r2SCAN+rVV10 gives MgCl2 on GaS (antiparallel heterobilayer, AbbA BaC stacking) (anion positions in capital letters, lowest plane first, strained to remove the lattice mismatch) (remark: not checked against measurements) a calculated band gap of 2.73 eV.

HSE06 on r2SCAN+rVV10 geometries gives an antiparallel bilayer of H-WTe2 on HfS2 in AbC AcA stacking (anion positions in capital letters, lowest plane first, strained to remove the lattice mismatch) (remark: not checked against measurements; rough, as the gap is nearly or fully closed) a calculated band gap of 0.09 eV.

HSE06 on r2SCAN+rVV10 geometries gives monolayer boron phosphide on a polar monolayer of α-In2Se3-type Ga2Se3 (2×2 on √3×√3 cells, rotated by 30°, the polar layer strained to fit, the polar layer's dipole towards boron phosphide, which lies on its fourfold side) (remark: not checked against measurements) a calculated band gap of 0.86 eV.

DFT (r2SCAN) predicts that rock salt-type ZnO:Li,Y (25% Li, 25% Y, relative to all cations) (stress-free, Zn24Li12Y12O48 SQS supercell, one configuration) (remark: the same calculation in HSE06 missed its lab check) has a calculated band gap (counting any defect levels) of 2.84 eV.

HSE06 on r2SCAN+rVV10 geometries predicts that monoclinic (P21/c) Hf0.25Zr0.75O2 with Ba on 3.12% of the cation sites and compensating vacancies on 1.56% of the O sites (stress-free, one quasi-random Zr24Hf7BaO63 cell) (remark: not checked against measurements) has a calculated band gap (counting any defect levels) of 5.30 eV.

DFT-LDA predicts that polar orthorhombic (Pca21) Hf0.5Zr0.5O2 with La on 6.25% of the cation sites and Ta on 6.25% of the cation sites ((001) film at -2% biaxial strain, one quasi-random Hf14Zr14La2Ta2O64 cell) (remark: not checked against measurements) has a calculated band gap (counting any defect levels) of 3.60 eV.

HSE06 on r2SCAN+rVV10 geometries gives ZrO2 (polar orthorhombic, No. 29) doped with Ba and W on 3.12% and 3.12% of the cation sites respectively (stress-free, one Zr30BaWO64 SQS, most favourable unconstrained ferroelectric reversal path identified in a cell of 32 f.u.) a calculated band gap (at the transition state) of 4.40 eV.

DD-PBE0 on r2SCAN+rVV10 geometries gives perovskite-type BaTiO3 in which cerium replaces 1 of the titanium atoms in 8 formula units (SG R3m, σ_ij = 0) (remark: not checked against measurements) a calculated band gap of 4.08 eV.

HSE06 on r2SCAN+rVV10 geometries predicts that polar orthorhombic (Pca21) Hf0.5Zr0.5O2 with Al on 6.25% of the cation sites and H on 3.12% of the anion sites (stress-free, one quasi-random Hf15Zr15Al2O62H2 cell) (remark: not checked against measurements) has a calculated band gap (counting any defect levels) of 5.52 eV.

hybrid DFT (HSE06) predicts that Sr-Ta co-doped m-HfO2 (P21/c), 3.12 cat% Sr and 6.25 cat% Ta (stress-free, Hf29Ta2SrO64 SQS supercell, one configuration) (remark: not checked against measurements) has a calculated band gap (counting any defect levels) of 5.26 eV.

HSE06 on r2SCAN+rVV10 geometries predicts that vacancy-compensated Sc-doped Pca2₁ Hf0.75Zr0.25O2, Sc on 12.5% of cation sites and vacancies on 3.12% of O sites (0 GPa, one Hf21Zr7Sc4O62 quasirandom supercell, spatially uniform +P to −P switching, tetragonal pathway) has a calculated band gap (at the transition state) of 5.64 eV.

HSE06 on r2SCAN+rVV10 geometries gives GaN:Be,Si (16.7 and 16.7 cat%, respectively), layered hexagonal structure with the layers fixed flat (stress-free, Ga32Be8Si8N48 SQS supercell, one configuration) (remark: this method missed its lab check) a calculated band gap (counting any defect levels) of 2.96 eV.

HSE06 on r2SCAN+rVV10 geometries predicts that anion-doped polar o-HfO2 with 3.12% of the anion sites occupied by N and 1.56% of the O sites vacant as charge compensation ((111) orientation, -2% equibiaxial strain, Hf32O61N2 simulation cell, homogeneous P reversal via polar/spacer layer role exchange) has a calculated band gap (at the transition state) of 4.77 eV.

HSE06 on r2SCAN+rVV10 geometries gives zinc-blende-type BeO alloyed with Zn at a cation fraction of 8.33% (stress-free, Be44Zn4O48 SQS supercell, one configuration) (remark: this method missed its lab check) a calculated band gap (counting any defect levels) of 7.40 eV.

r2SCAN+rVV10 gives Al-doped rocksalt ZnO with Al on 8.33% of cation sites and charge-compensating cation vacancies on 4.17% (stress-free, Zn42Al4O48 SQS supercell, one configuration) (remark: the same calculation in HSE06 missed its lab check) a calculated band gap (counting any defect levels) of 1.81 eV.

DFT-LDA gives ZnO:Na,Al (4.17 and 4.17 cat%, respectively), layered hexagonal structure with the layers fixed flat (stress-free, Zn44Na2Al2O48 SQS supercell, one configuration) (remark: the same calculation in HSE06 missed its lab check) a calculated band gap (counting any defect levels) of 1.03 eV.

HSE06 on r2SCAN+rVV10 geometries predicts that perovskite SrZrO3 with 1 Mg_Zr and 2 Ta_Zr substitutions in 8 formula units (lowest-energy config. found, stress = 0, SG P-1) (remark: not checked against measurements) has a calculated band gap of 4.86 eV.

HSE06 on r2SCAN+rVV10 geometries gives Ti-doped polar orthorhombic ZrO2 (Pca2₁) with Ti on 12.5% of cation sites ((111) film, equibiaxial strain -2%, one SQS realization (Zr28Ti4O64), lowest unconstrained path found for polarization switching in 32 f.u.) a calculated band gap (at the transition state) of 4.69 eV.

HSE06 on r2SCAN+rVV10 geometries predicts that rock-salt MgO with 4 Al for Mg and 2 Mg vacancies per 16 formula units (lowest-energy config. found, stress = 0, SG C2/m) (remark: not checked against measurements) has a calculated band gap of 6.85 eV.

HSE06 on r2SCAN+rVV10 geometries predicts that polar orthorhombic HfO2 (space group Pca2_1) with 6.25% of the cations replaced by La and 3.12% of the anions replaced by H (stress-free, one Hf30La2O62H2 SQS, most favourable unconstrained ferroelectric reversal path identified in a cell of 32 f.u.) has a calculated band gap (at the transition state) of 5.67 eV.

DFT-LDA predicts that zinc blende AlN co-doped with 8.33% Ga and 8.33% La on the cation sites (stress-free, Al40Ga4La4N48 SQS supercell, one configuration) (remark: the same calculation in HSE06 missed its lab check) has a calculated band gap (counting any defect levels) of 2.58 eV.

optB86b-vdW gives a 4-layer stack of WSi2N4 in AbBcBbA BcCaCcB CaAbAaC BcCaCcB stacking (sites lettered from the bottom, anions in capitals) (remark: not checked against measurements) a calculated band gap of 1.79 eV.

HSE06 on r2SCAN+rVV10 geometries gives wurtzite Al0.75Sc0.25N with Mg on 8.33% of the cation sites and Hf on 8.33% of the cation sites (stress-free, one quasi-random Al28Sc12Hf4Mg4N48 cell) (remark: this method missed its lab check) a calculated band gap (counting any defect levels) of 3.60 eV.

HSE06 on r2SCAN+rVV10 geometries gives Ca-W co-doped m-Hf0.5Zr0.5O2 (P21/c), 3.12 cat% Ca and 3.12 cat% W (stress-free, Hf15Zr15CaWO64 SQS supercell, one configuration) (remark: not checked against measurements) a calculated band gap (counting any defect levels) of 3.75 eV.